Ta-O bond breaking by H3PO4(aq) in Ta2O5 modeled as a TaO(OH)2-OTaO(OH)2 cluster, 3 additional explicit waters, etchant concentration 1 mol/L, via initial coordination of the entering group to the metal | ωB97M-V/SMD//B3LYP-D4 (remark: this method missed its lab check; includes the metal's uptake of water; the metal may hold too few waters; forms with a further bridge, which can be much lower, were left out) | Gibbs free energy of the reactant complex relative to the separated reactants at 25 °C -79.6 kJ mol⁻¹ | free energy of the Ta–O bond-forming transition state TS1 relative to the isolated reactants at 25 °C -63.6 kJ mol⁻¹ | G(first intermediate) − G(separated reactants) at 25 °C (intermediate with the bond intact and a new non-water group on the metal) -107.2 kJ mol⁻¹ | ΔG(TS2, 2 H transfers) vs. separated reactants at 25 °C -69.0 kJ mol⁻¹ | relative free energy of the bond-intact second intermediate bearing a new non-aqua ligand on the metal (25 °C, sum of isolated reactants set to zero) -106.9 kJ mol⁻¹ | free energy at 25 °C of the third activated complex (cleavage of the Ta-O bond) with the separated reactants taken as zero -63.4 kJ mol⁻¹
Ge-H bond cleavage in GeH(SiH3)2-H (SiGe cluster model) by aqueous HF, 3 extra explicit H2O, [etchant] = 1 M, direct route, no adduct | DLPNO-CCSD(T)/CBS//B3LYP-D4 plus ωB97M-V/SMD solvation (remark: this method missed its lab check) | Gibbs free energy of the reactant complex relative to the separated reactants at 25 °C 32.3 kJ mol⁻¹ | Gibbs energy of activation Δ‡G from separated reactants (germanium–fluorine bond formation, germanium–hydrogen bond cleavage and 4 hydrogen transfers, T = 25 °C) 167.7 kJ mol⁻¹ | ΔG_PC relative to isolated reactants (T = 25 °C) 27.0 kJ mol⁻¹
aqueous cleavage of the Si-N bond of Si(SiH3)(NH2)2-NHSiH3 (a cluster model of silicon-rich nitride) by water, in neat water with 3 additional explicit waters, associative route | LC-ωPBE-D3(BJ)/SMD//B3LYP-D4 (remark: this method missed its lab check) | Gibbs free energy of the reactant complex relative to the separated reactants at 25 °C 14.0 kJ mol⁻¹ | free energy of the Si–O bond-forming transition state TS1 relative to the isolated reactants at 25 °C 69.5 kJ mol⁻¹ | Gibbs energy change from the separated reactants to the first intermediate (adduct) at 25 °C -10.6 kJ mol⁻¹ | Gibbs free energy of the second transition state (H transfer) relative to the separated reactants at 25 °C 28.6 kJ mol⁻¹ | relative free energy at 25 °C of the adduct formed as the second intermediate, with the sum of the isolated reactants set to zero 25.8 kJ mol⁻¹ | relative Gibbs energy of intermediate 3 (adduct, 25 °C, separated reactants = 0) 7.0 kJ mol⁻¹
the aqueous cleavage of the Si-Br bond of SiH3-Br by F⁻, 3 further explicit waters, etchant at 1 mol/L, associative path | PBE0-D3(BJ)/SMD//B3LYP-D4 (remark: this method missed its lab check) | Gibbs free energy of the reactant complex relative to the separated reactants at 25 °C 30.7 kJ mol⁻¹ | Gibbs free energy change for forming the intermediate adduct from the separated reactants at 25 °C -30.8 kJ mol⁻¹ | ΔG_PC relative to isolated reactants (T = 25 °C) -48.5 kJ mol⁻¹
OH⁻-mediated Ge–O bond scission in the GeO2 model cluster Ge(OH)2F-OGe(OH)3 in water, with 3 extra explicit water molecules and 1 M etchant, via an associative route | PBE0-D3(BJ)/SMD//B3LYP-D4 (remark: this method missed its lab check) | Gibbs free energy of the reactant complex relative to the separated reactants at 25 °C -36.3 kJ mol⁻¹ | G(TS1) − G(separated reactants) for Ge–O bond formation with H transfer at 25 °C -14.7 kJ mol⁻¹ | Gibbs free energy change for forming the intermediate adduct from the separated reactants at 25 °C -63.4 kJ mol⁻¹ | G_rel(TS2) at 25 °C (Ge–O bond rupture, isolated reactants = 0) -12.9 kJ mol⁻¹ | ΔG_PC relative to isolated reactants (T = 25 °C) -59.8 kJ mol⁻¹
acid hydrolysis of the Mo–O bond in the MoO3 cluster model MoO2(OH)-OMoO2OH by aqueous H3O⁺, 3 additional explicit water molecules, 1 M etchant, hydrolysis | PBE0-D3(BJ)/SMD//B3LYP-D4 (remark: this method missed its lab check; probably too high, as the hydronium must stay beside the bond; includes the metal's uptake of water; the metal may hold too few waters; forms with a further bridge, which can be much lower, were left out) | Gibbs free energy of the reactant complex relative to the separated reactants at 25 °C 15.1 kJ mol⁻¹ | ΔG_PC relative to isolated reactants (T = 25 °C) 39.9 kJ mol⁻¹
Sn-O bond breaking by NH3(aq) in SnO2 modeled as a Sn(OH)3-OSn(OH)3 cluster, 3 additional explicit waters, etchant concentration 1 mol/L, via initial coordination of the entering group to the metal | LC-ωPBE-D3(BJ)/SMD//B3LYP-D4 (remark: this method missed its lab check; includes the metal's uptake of water; the metal may hold too few waters; forms with a further bridge, which can be much lower, were left out) | Gibbs free energy of the reactant complex relative to the separated reactants at 25 °C -92.3 kJ mol⁻¹ | free energy of the Sn–N bond-forming transition state TS1 relative to the isolated reactants at 25 °C -49.1 kJ mol⁻¹ | ΔG of the intermediate vs. separated reactants (bond intact, new ligand other than H2O on the metal, 25 °C) -122.2 kJ mol⁻¹ | G_rel(TS2) at 25 °C (Sn–O bond rupture, isolated reactants = 0) -65.5 kJ mol⁻¹ | ΔG_PC relative to isolated reactants (T = 25 °C) -72.1 kJ mol⁻¹
aqueous cleavage of the Si-As bond of Si(OH)3-AsH2 (a cluster model of arsenic-doped silicon) by HF2⁻, with 3 extra explicit water molecules and 1 M etchant, via an associative route | ωB97M-V/SMD//B3LYP-D4 (remark: this method missed its lab check) | Gibbs free energy of the reactant complex relative to the separated reactants at 25 °C 7.6 kJ mol⁻¹ | free energy of the Si–F bond-forming transition state TS1 relative to the isolated reactants at 25 °C 58.2 kJ mol⁻¹ | Gibbs energy change from the separated reactants to the first intermediate (adduct) at 25 °C 33.3 kJ mol⁻¹ | ΔG of the second intermediate vs. separated reactants (bond broken, new group bound to the center, 25 °C) 15.1 kJ mol⁻¹ | ΔG_PC relative to isolated reactants (T = 25 °C) -84.0 kJ mol⁻¹